Relaxed structures from a DFT study of C on O's site next to Mg on Hf's site in HfO2 (P21/c); on the O site with 3 Hf at a mean 2.08 Å

They can include metastable forms, forms that only their symmetry keeps from distorting, and reference structures, such as a clean host or a free molecule. Many lattices were held, and may come from another functional. Learned potentials proposed many of the starting structures, and made any amorphous part.

A supercell with the defect (1 C, 47 Hf, 1 Mg and 95 O atoms, net moment 2 μB), relaxed in HSE06:
144
Lattice="-4.2489 10.3633 -5.2169 4.2489 10.3633 5.2169 11.0918 -5.1816 -5.2374" pbc="T T T"
Hf 7.675 5.343 -8.943
O 6.159 6.502 -7.928
O 6.647 3.86 -7.737
O 6.645 9.022 -7.729
O 8.583 6.23 -7.268
O 8.483 0.915 -7.065
O 8.504 11.248 -7.08
O 3.365 6.041 -7.035
Hf 5.091 10.14 -6.764
Hf 5.07 4.958 -6.746
Hf 7.305 2.385 -6.312
Hf 2.206 7.531 -6.297
Hf 7.308 7.556 -6.334
O 8.991 -1.698 -6.026
O 3.898 3.449 -6.005
O 8.969 3.563 -5.987
O -1.184 8.622 -6.017
O 3.905 8.648 -6.028
O 8.984 8.693 -5.985
O 10.843 1.293 -5.368
O 10.859 6.447 -5.371
O 0.758 11.621 -5.358
O 5.755 11.624 -5.357
O 10.847 11.604 -5.36
O 10.858 -3.922 -5.274
O 5.742 1.266 -5.341
O 0.632 6.422 -5.332
O 5.747 6.437 -5.346
O 6.201 3.926 -5.111
O 1.114 9.097 -5.095
O 6.218 9.1 -5.116
O 8.063 1.714 -4.452
O 8.094 6.821 -4.507
O 8.061 12.054 -4.455
O 2.946 6.887 -4.434
O 2.992 12.082 -4.428
Hf 9.781 -2.387 -4.171
Hf 9.771 2.827 -4.154
Hf 9.761 7.983 -4.155
Hf -0.412 13.201 -4.201
Hf 9.746 13.162 -4.169
Hf 4.636 2.794 -4.125
Hf -0.482 7.979 -4.128
Hf 4.655 7.976 -4.148
Hf 4.68 13.178 -4.145
Hf 6.891 0.223 -3.713
Hf 11.972 0.204 -3.732
Hf 1.738 5.384 -3.692
Hf 6.87 5.389 -3.703
Hf 12.008 5.401 -3.715
Hf 1.787 10.599 -3.703
Hf 6.871 10.572 -3.706
Hf 11.97 10.579 -3.713
Hf 6.871 15.771 -3.71
O 8.583 -0.88 -3.417
O 3.463 4.3 -3.405
O 8.569 4.283 -3.38
O 8.557 9.444 -3.384
O 3.478 9.479 -3.417
O 3.489 14.678 -3.416
O 8.58 14.657 -3.412
O -1.708 9.38 -3.335
O 10.432 1.331 -2.753
O 0.206 11.705 -2.769
O 5.303 1.32 -2.726
O 0.185 6.543 -2.726
O 5.324 6.517 -2.74
O 10.436 6.511 -2.744
O 5.318 11.693 -2.74
O 10.405 11.704 -2.739
O 5.308 16.888 -2.729
O 0.606 3.92 -2.563
O 5.788 -1.338 -2.489
O 5.778 3.844 -2.497
O 10.905 3.85 -2.52
O 5.782 9.025 -2.499
O 10.88 9.033 -2.502
O 0.665 9.058 -2.499
O 0.672 14.223 -2.508
O 5.793 14.205 -2.503
O 7.64 0.888 -1.841
O 2.5 6.077 -1.835
O 7.645 6.095 -1.836
O 12.755 6.079 -1.834
O 2.512 11.25 -1.828
O 7.619 11.248 -1.821
O 2.508 16.416 -1.823
Hf 4.209 10.142 -1.55
Hf -0.894 10.164 -1.558
Hf 4.31 -0.257 -1.466
Hf 4.182 4.947 -1.525
Hf -0.909 4.97 -1.53
Hf 9.351 4.978 -1.539
Hf 9.325 10.151 -1.53
Hf -0.905 15.307 -1.531
Hf 4.223 15.323 -1.532
O 2.496 0.932 -1.266
Hf 6.492 2.388 -1.107
Hf 11.576 2.375 -1.118
Mg 1.208 2.655 -1.149
Hf 6.44 7.547 -1.098
Hf 1.316 7.564 -1.099
Hf 11.551 7.56 -1.095
Hf 1.332 12.744 -1.091
Hf 6.436 12.738 -1.086
Hf 1.329 17.908 -1.089
O 8.176 3.494 -0.794
O 13.275 3.487 -0.822
O 3.036 8.652 -0.797
O 3.039 13.837 -0.795
O 3.03 3.515 -0.739
O 8.115 8.697 -0.749
O 4.884 6.433 -0.125
O 9.968 6.462 -0.12
O 4.874 11.607 -0.146
C 2.438 1.039 0.055
O 5.379 3.915 0.124
O 10.491 3.94 0.094
O 0.188 3.974 0.118
O 0.242 9.116 0.108
O 5.334 9.111 0.106
O 10.446 9.115 0.116
O 0.227 14.276 0.111
O 5.355 14.271 0.093
O 0.237 19.436 0.1
O 2.084 6.862 0.774
O 7.176 6.926 0.805
O 12.294 6.894 0.779
O 2.084 12.069 0.783
O 2.075 17.229 0.771
O 7.153 12.067 0.862
Hf 3.762 7.975 1.084
Hf 8.874 8.025 1.1
Hf 3.792 13.178 1.099
Hf 6.022 5.405 1.526
Hf 5.926 10.543 1.458
O 2.545 4.173 1.841
O 2.623 9.486 1.819
O 2.552 14.642 1.817
O 7.681 9.561 1.908
O 4.438 6.513 2.484
O 4.495 11.664 2.458
O 4.947 9.041 2.724
Hf 3.399 10.204 3.71

A supercell with the defect (1 C, 47 Hf, 1 Mg and 95 O atoms), relaxed in HSE06:
144
Lattice="-4.2489 10.3633 -5.2169 4.2489 10.3633 5.2169 11.0918 -5.1816 -5.2374" pbc="T T T"
Hf 7.633 5.35 -8.934
O 6.138 6.511 -7.92
O 6.628 3.828 -7.718
O 6.648 9.024 -7.726
O 8.538 6.178 -7.202
O 8.475 0.899 -7.057
O 8.505 11.247 -7.074
O 3.362 6.032 -7.03
Hf 5.091 10.141 -6.763
Hf 5.069 4.951 -6.739
Hf 7.303 2.377 -6.309
Hf 2.211 7.527 -6.296
Hf 7.302 7.555 -6.323
O 8.994 -1.7 -6.028
O 3.897 3.445 -6.002
O 8.991 3.531 -6.022
O -1.153 8.59 -6.031
O 3.911 8.642 -6.032
O 8.992 8.681 -5.991
O 10.843 1.291 -5.37
O 10.863 6.446 -5.364
O 5.76 11.624 -5.36
O 10.854 11.604 -5.36
O 10.849 -3.919 -5.272
O 5.742 1.263 -5.336
O 0.639 6.416 -5.33
O 5.745 6.432 -5.34
O 0.759 11.604 -5.344
O 6.204 3.923 -5.104
O 1.125 9.095 -5.098
O 6.215 9.102 -5.113
C -1.835 11.532 -4.922
O 8.078 6.844 -4.479
O 8.061 12.055 -4.453
O 8.062 1.721 -4.443
O 2.95 6.887 -4.431
O 2.993 12.085 -4.424
Hf 9.778 -2.381 -4.17
Hf 9.777 2.825 -4.161
Hf -0.399 13.215 -4.193
Hf 9.746 13.154 -4.165
Hf 4.637 2.792 -4.123
Hf -0.477 7.983 -4.13
Hf 4.658 7.974 -4.147
Hf 9.761 7.982 -4.15
Hf 4.684 13.177 -4.148
Hf 6.893 0.224 -3.711
Hf 11.975 0.203 -3.729
Hf 1.74 5.386 -3.691
Hf 6.871 5.387 -3.7
Hf 12.014 5.399 -3.714
Hf 1.788 10.602 -3.695
Hf 6.873 10.571 -3.705
Hf 11.97 10.578 -3.712
Hf 6.874 15.77 -3.71
O 8.586 -0.873 -3.42
O 3.464 4.299 -3.408
O 8.582 4.295 -3.399
O 8.561 9.449 -3.384
O -1.668 9.455 -3.399
O 3.479 9.48 -3.422
O 3.498 14.683 -3.42
O 8.584 14.659 -3.414
O 10.434 1.334 -2.755
O 5.298 1.316 -2.718
O 0.185 6.546 -2.727
O 5.327 6.514 -2.737
O 10.443 6.508 -2.742
O 0.22 11.72 -2.743
O 5.322 11.691 -2.745
O 10.402 11.689 -2.739
O 5.311 16.888 -2.73
O 0.602 3.926 -2.567
O 5.795 -1.344 -2.494
O 5.78 3.838 -2.5
O 10.912 3.848 -2.521
O 5.784 9.019 -2.501
O 10.879 9.027 -2.498
O 0.667 9.058 -2.501
O 0.691 14.24 -2.486
O 5.797 14.202 -2.503
O 7.636 0.882 -1.836
O 2.499 6.073 -1.832
O 7.644 6.082 -1.825
O 12.767 6.079 -1.835
O 7.619 11.244 -1.818
O 2.521 11.252 -1.825
O 2.509 16.407 -1.812
Hf 4.208 10.135 -1.558
Hf -0.897 10.173 -1.56
Hf 4.329 -0.259 -1.463
Hf 4.185 4.942 -1.527
Hf -0.91 4.973 -1.53
Hf 9.355 4.975 -1.542
Hf 9.327 10.149 -1.529
Hf -0.9 15.309 -1.526
Hf 4.229 15.322 -1.532
Mg 1.206 2.653 -1.173
Hf 6.49 2.387 -1.099
Hf 11.578 2.375 -1.119
Hf 6.441 7.54 -1.098
Hf 1.313 7.565 -1.102
Hf 11.555 7.556 -1.096
Hf 1.336 12.746 -1.084
Hf 6.437 12.736 -1.088
Hf 1.34 17.91 -1.088
O 2.51 0.844 -0.974
O 3.037 3.499 -0.757
O 8.187 3.48 -0.806
O 13.28 3.486 -0.823
O 3.034 8.648 -0.802
O 3.05 13.833 -0.792
O 8.111 8.699 -0.743
O 4.874 11.6 -0.153
O 4.884 6.43 -0.124
O 9.967 6.463 -0.121
O 5.404 3.922 0.112
O 10.494 3.942 0.093
O 0.191 3.973 0.118
O 0.244 9.119 0.107
O 5.329 9.097 0.093
O 10.445 9.115 0.117
O 0.228 14.275 0.12
O 5.361 14.267 0.094
O 0.236 19.437 0.104
O 2.077 6.87 0.778
O 7.174 6.935 0.816
O 12.291 6.898 0.782
O 2.096 12.066 0.788
O 2.066 17.251 0.792
O 7.154 12.061 0.862
Hf 3.761 7.967 1.081
Hf 8.877 8.024 1.102
Hf 3.799 13.182 1.097
Hf 5.925 10.526 1.427
Hf 6.027 5.404 1.531
O 2.559 4.196 1.837
O 2.64 9.494 1.817
O 2.556 14.645 1.811
O 7.677 9.58 1.925
O 4.443 6.517 2.486
O 4.564 11.672 2.478
O 4.957 9.039 2.721
Hf 3.41 10.197 3.712
